Calculated properties

With HSE06-D3(BJ)//r²SCAN+rVV10, we obtain for the reaction O-GaEt2* + H2O → O-GaEt(OH)* + C2H6 (co-reactant's ligand exchange; following O-H* + GaEt3 → O-GaEt2* + C2H6; the grafted Ga is bonded to one O and one OH of the surface) on monoclinic HfO₂(-111) ALD starting surface with 2.3 terminal hydroxyls and 2.3 bridging hydroxyls (OH) per nm² (1.31 nm² cell) (remark: r2SCAN+rVV10 missed its lab check on barriers; a higher saddle may lie on the way; the barrier may be largely the molecule's release from another site; the saddle covers only a later part of the step; the saddle covers only part of the step) a reverse reaction barrier relative to the adsorbed product state of 1.95 eV. With RPBE//r²SCAN+rVV10, we obtain for the etch step *Ti + *OH + HI(g) → *Ti-I + H2O(g) (HI turning OH into H2O) on hydroxylated anatase TiO₂(001) bearing 4.7 terminal OH groups per nm² (1.28 nm² cell) (remark: not checked against measurements; a barrierless path may exist; a higher saddle may lie on the way; the saddle covers only a later part of the step; the saddle covers only part of the step; the saddle may be that of another motion) an activation energy of the reverse reaction, measured from the adsorbed products of -0.01 eV. Calculations on the reaction Ti(NMe2)4 → Ti(NMe2)3* + NMe2* (dissociative adsorption) on bare Pt(111) (1.07 nm² cell) with rev-vdW-DF2//r²SCAN+rVV10 (remark: r2SCAN+rVV10 missed its lab check on barriers; a higher saddle may lie on the way; its electronic state is in doubt; other bonds change too; the saddle covers only a later part of the step; the saddle covers only part of the step) yield a reverse reaction barrier of 0.14 eV. Calculations on the reaction BH3(g) → BH2* + H* (dissociative adsorption) at neighbouring atoms of two dimers in one row (bare Si and bare Si) on clean Si(001)-(2×1) (2.36 nm² cell) with HSE06-D3(BJ)//r²SCAN+rVV10 (remark: r2SCAN+rVV10 missed its lab check on barriers; a higher saddle may lie on the way; the path was followed in a higher electronic state; the saddle covers only a later part of the step; the saddle covers only part of the step) yield a reverse reaction barrier of 0.63 eV. With rev-vdW-DF2//r²SCAN+rVV10, we obtain for the etch step (*O)SiF3 + H2O(g) + H2O(g) → *OH + H2O(g) + SiF3(OH)(g) (H2O breaking the last Si-O back bond, with a second H2O as the proton's relay; once the site has reacted with 2 HF) on α-cristobalite SiO2(101) with 4.9 single silanols per nm² (1.63 nm² cell) (remark: r2SCAN+rVV10 missed its lab check on barriers; a higher saddle may lie on the way; the saddle covers only a later part of the step; the saddle covers only part of the step) an activation energy of the reverse reaction starting from the adsorbed products of 0.63 eV. Calculations on the •Si≡Si3 defect near the Al₂O₃/Si(001) interface (0.5 Å into the Si from interface 2, the lower (001) face of Si against Al2O3, total charge 0, reaction: Si-H + H2O → Si-OH + H2) with RPBE (remark: one path at one site in one model; not checked against measurements) yield an activation energy of the reverse reaction of 2.00 eV. With r²SCAN+rVV10, we obtain for the etch step PF3(g) → F (on 1 Ga) + PF2 (on 1 Ga and 1 N), with the surface's Ga-N formed, and Ga-N parted (PF3 breaking its P-F bond) on bare GaN(10-10) (0.99 nm² cell) (remark: not checked against measurements; the path starts from an adduct; the saddle covers only a later part of the step; the saddle covers only part of the step) an activation energy of the reverse reaction of 1.43 eV. Calculations on the etch step (*N)2(*NH)ZrF + HF(g) + H2O(g) → (*N)2ZrF2···*NH2 + H2O(g) (HF adding across the Zr-N back bond (to *NH), with H2O as the proton's relay; Zr in place of the reacting Si atom; the site also has a dative bond to *NH) on NH₂/NH-terminated β-Si₃N₄(0001) (6.0 NH₂/nm², 6.0 NH/nm²) (1.50 nm² cell) with RPBE//r²SCAN+rVV10 (remark: r2SCAN+rVV10 missed its lab check on barriers) yield a ΔE‡_rev (from an intermediate) of 1.05 eV. With RPBE//r²SCAN+rVV10, we obtain for the etch step *InCl2 + Cl2(g) → *InCl2-Cl + Cl (on 1 As and 1 In), where Cl is shared with In (Cl2 splitting its Cl-Cl bond; once the site has reacted with 2 Cl2) on bare In₀.₅Ga₀.₅As(110) surface (1.46 nm² cell) (remark: not checked against measurements; a barrierless path may exist; a lower path may exist; a surface atom is also pulled from its site; the alloy is an ordered stand-in; the reacting atom has left the lattice; the saddle may be that of another motion) an E_a,rev of 1.72 eV. With HSE06, we obtain for a Si dangling bond (backed by two O and one Si) near the interface of SiO2 on Si0.75Ge0.25(110) strained to Si (1.4 Å into the amorphous SiO2 from interface 1, total charge 0, reaction: Si• + H2S → Si-SH + H) (remark: one path at one site in one model; the bonds that change differ from those named; the released atom ends up bonded, not free; an end point may not be fully relaxed; more than one step, with one saddle converged; not checked against measurements) an activation energy of the reverse reaction of 1.53 eV. With r²SCAN, we obtain for an N vacancy near the interface of Al2O3 on GaN(0001) (6.1 Å into the GaN from interface 2, the N face, (000-1), of GaN against Al2O3, total charge +2, reaction: H in the N vacancy → the vacancy + H on a nearby anion) (remark: one path at one site in one model; the products have a lower arrangement; not checked against measurements) an activation energy of the reverse reaction of 0.88 eV and a total-energy change from initial to final state of 1.41 eV. With r²SCAN, we obtain for a regular Ga-O bond near the interface of Al2SiO5 on GaN(0001) (0.1 Å into the amorphous Al2SiO5 from interface 1, the Ga face, (0001), of GaN against Al2SiO5, total charge 0, reaction: Ga-O + H2 → Ga-H + H-O) (remark: one path at one site in one model; the products have a lower arrangement; not checked against measurements) an activation energy of the reverse reaction of 0.24 eV and a total-energy change from initial to final state of 0.97 eV. With HSE06-D3(BJ)//r²SCAN+rVV10 with a CCSD(T) cluster correction, we obtain for the etch step (*Ge)2(*GeCl)GeCl + H2O(g) + H2O(g) → (*Ge)2(*GeCl)Ge(OH) + HCl(g) + H2O(g) (H2O replacing Cl, with a second H2O as the proton's relay) on Cl-terminated Ge(100)-(2×1) (one Cl per dimer atom) (1.28 nm² cell) (remark: r2SCAN+rVV10 missed its lab check on barriers; a higher saddle may lie on the way; a lower path may exist; the saddle may be that of another motion) an activation energy of the reverse reaction starting from the adsorbed products of 0.19 eV. Calculations on the ligand transfer F* + MoO2Cl2 → Cl* + MoO2FCl, which hands Cl to a top La atom (originally bonded to 9 F) on LaF₃(0001) (1.33 nm² cell) with ωB97M-V//r²SCAN+rVV10 (remark: r2SCAN+rVV10 missed its lab check on barriers; a higher saddle may lie on the way; a lower path may exist; other bonds change too) yield an activation energy of the reverse reaction, measured from the adsorbed products of 0.21 eV. With HSE06-D3(BJ)//r²SCAN+rVV10, we obtain for the etch step *In + *PH2 + HF(g) → *In-F + PH3(g) (HF turning PH2 into PH3; once the site has reacted with 2 HF) on bare (110) surface of InP (1.47 nm² cell) (remark: not checked against measurements; a higher saddle may lie on the way; the saddle covers only a later part of the step; the saddle covers only part of the step) an activation energy of the reverse reaction starting from the adsorbed products of 0.59 eV. Calculations on the reaction SiH2Cl* → SiH2* + Cl* (decomposition of an adsorbed fragment; the group's Cl moves to a surface Si atom that is three or more bonds from its site, and its Si atom bonds to a surface Si atom that is two bonds from its site) at the two atoms of one dimer (Si-SiH2Cl and Si-Cl) on otherwise clean Si(001)-2×1, with one Ge atom just under the site (2.36 nm² cell) with HSE06-D3(BJ)//r²SCAN+rVV10 (remark: r2SCAN+rVV10 missed its lab check on barriers; a state with two lone dangling bonds may have a lower, spin-polarized form; the reference surface relaxed to a lower form) yield a reverse reaction barrier of 1.08 eV. With RPBE//r²SCAN+rVV10, we obtain for the etch step SOCl2(g) → Cl (on 4 Sr) + SOCl (on 1 O and 3 Sr), with the surface's Ti-O, Sr-O, Sr-O and Sr-O parted (SOCl2 breaking its S-Cl bond) on SrTiO₃(001) (tetragonal phase, SrO termination, no adsorbates) (1.21 nm² cell) (remark: not checked against measurements; a higher saddle may lie on the way; a lower path may exist; the path starts from an adduct; the saddle covers only a later part of the step; the saddle covers only part of the step; the saddle may be that of another motion) an E_a,rev of 0.84 eV. Calculations on the reaction O-H* + BCl3 → O-BCl2* + HCl (first ligand exchange) on chlorinated α-Al₂O₃(0001) surface: 5.1 terminal Cl per nm², 5.1 bridging OH per nm² (1.37 nm² cell) with RPBE//r²SCAN+rVV10 (remark: r2SCAN+rVV10 missed its lab check on barriers; other bonds change too) yield a reverse barrier height measured from the adsorbed product state of 0.89 eV. Calculations on the reaction Hf(NMe2)4 → Hf(NMe2)3* + NMe2* (dissociative adsorption) on bare AlN(10-10) (0.93 nm² cell) with rev-vdW-DF2//r²SCAN+rVV10 (remark: r2SCAN+rVV10 missed its lab check on barriers; a barrierless path may exist; a higher saddle may lie on the way; a lower path may exist; crowded by its periodic images; the saddle covers only a later part of the step; the saddle covers only part of the step) yield a reverse reaction barrier of 0.20 eV. With RPBE, we obtain for a Ge dangling bond (backed by two Si and one Ge) near the interface of SiO2 on relaxed Si0.5Ge0.5(001) (0.9 Å into the Si0.5Ge0.5 from interface 1, total charge 0, reaction: Ge-H → H in one of that atom's back bonds) (remark: one path at one site in one model; the products have a lower arrangement; the same calculation in HSE06 missed its lab check) an activation energy of the reverse reaction of 0.19 eV and a total-energy change from initial to final state of 1.25 eV. With r²SCAN, we obtain for Si dangling-bond defect of the Si_2O≡Si type near the interface of HfO₂ on Si(001) (0.4 Å into the Si from interface 1, the upper (001) face of Si against HfO2, total charge 0, reaction: Si• + H2S → Si-SH + H) (remark: one path at one site in one model; the bonds that change differ from those named; the released atom ends up bonded, not free; not checked against measurements) an activation energy of the reverse reaction of 0.39 eV. Calculations on the etch step *GaF3 + *O + HF(g) + H2O(g) → *GaF3-F + *O-H + H2O(g) (HF splitting its H-F bond over GaF3 and O, with H2O as the proton's relay) on β-Ga₂O₃(010) fluorinated to 2.9 terminal F and 8.7 bridging F per nm² (1.37 nm² cell) with rev-vdW-DF2//r²SCAN+rVV10 (remark: not checked against measurements; a barrierless path may exist; a higher saddle may lie on the way; the product is barely a minimum; the saddle covers only a later part of the step; the saddle covers only part of the step; the surface is metastable, as it has a lower form) yield an activation energy of the reverse reaction starting from the adsorbed products of 0.01 eV. With r²SCAN+rVV10, we obtain for a regular Si-O bond near the interface of nitrided SiO₂ on Si(001) (0.9 Å into the amorphous SiO2 from interface 1, total charge 0, reaction: among the atoms of Si-O + H2O, a step that breaks O-H and forms Si-O and O-H) (remark: one path at one site in one model; a more direct path may be much lower; a higher saddle may be missing; not checked against measurements) an activation energy of the reverse reaction of 0.52 eV. Calculations on a Ge dangling bond (backed by three Ge) near the interface of HfO2 on Ge(001) (0.7 Å into the Ge from interface 2, the lower (001) face of Ge against HfO2, total charge 0, reaction: Ge-H + H′2 → Ge-H′ + HH′) with HISS (remark: one path at one site in one model; an end point may not be fully relaxed; more than one step, with one saddle converged; not checked against measurements) yield an activation energy of the reverse reaction of 1.44 eV. Calculations on a near-interface O vacancy in a-SiO₂/β-Ga₂O₃(-201) (0.4 Å into the amorphous SiO2 from interface 1, total charge +2, reaction: H in the O vacancy + H on a nearby anion → the vacancy + H2) with HISS (remark: one path at one site in one model; an end point may not be fully relaxed; more than one step, with one saddle converged; the products have a lower arrangement; not checked against measurements) yield an activation energy of the reverse reaction of 1.30 eV. Calculations on the ligand transfer O* + GeF4 → O-GeF3* + F*, which hands F to a top Zn atom (originally bonded to 3 O) on pristine wurtzite ZnO(10-10) (1.34 nm² cell) with HSE06-D3(BJ)//r²SCAN+rVV10 (remark: not checked against measurements; a higher saddle may lie on the way; the saddle covers only a later part of the step; the saddle covers only part of the step) yield an E_a,rev of 0.43 eV. With r²SCAN, we obtain for V_O defect in the interface region of a-La₂O₃ on a-SiO₂ (1.2 Å into the amorphous SiO2 from interface 1, total charge 0, reaction: Si-Si + H2O → Si-OH + H-Si) (remark: one path at one site in one model; a route with other bond changes is lower; not checked against measurements) an activation energy of the reverse reaction of 3.12 eV. Calculations on a vacant O site near the interface of orthorhombic-phase HfO₂(100) on amorphous Al₂O₃ (0.0 Å into the amorphous Al2O3 from interface 1, total charge +1, reaction: H in the O vacancy → the vacancy + H on a nearby anion) with HISS (remark: one path at one site in one model; the products have a lower arrangement; not checked against measurements) yield an activation energy of the reverse reaction of 0.15 eV and a total-energy change from initial to final state of 2.85 eV. Calculations on an ordinary bond between two As atoms in the near-interface region of Al₂O₃ on (001)-oriented, As-terminated In₀.₅Ga₀.₅As (1.2 Å into the In0.5Ga0.5As from interface 1, the upper As-terminated (001) face of In0.5Ga0.5As against Al2O3, total charge 0, reaction: among the atoms of As-As + NH3, a step that breaks As-Al, O-Al and N-H and forms As-H) with r²SCAN (remark: one path at one site in one model; a more direct path may be much lower; the products have a lower arrangement; not checked against measurements) yield an activation energy of the reverse reaction of 1.01 eV. Calculations on an Si2=N• dangling bond near the Si₂N₂O/Si(001) interface (0.9 Å into the amorphous Si2N2O from interface 1, total charge +1, reaction: N-H → bare N + H in a nearby bond) with HISS (remark: one path at one site in one model; the atom ends bonded to another, not bare; an end point may not be fully relaxed; not checked against measurements) yield an activation energy of the reverse reaction of 0.72 eV. With r²SCAN, we obtain for Ge dangling-bond defect of the Ge_2O≡Ge type near the interface of Al₂O₃ on Ge(001) (0.3 Å into the Ge from interface 2, the lower (001) face of Ge against Al2O3, total charge 0, reaction: Ge-H → H in one of that atom's back bonds) (remark: one path at one site in one model; the products have a lower arrangement; not checked against measurements) an activation energy of the reverse reaction of 0.28 eV and a total-energy change from initial to final state of 0.69 eV. With r²SCAN, we obtain for the oxygen vacancy near the interface between Al₂O₃ and In-terminated InP(001) (0.1 Å into the amorphous Al2O3 from interface 1, the upper cation-terminated (001) face of InP against Al2O3, total charge +2, reaction: H in the O vacancy + H on a nearby anion → the vacancy + H2) (remark: one path at one site in one model; not checked against measurements) an activation energy of the reverse reaction of 0.85 eV.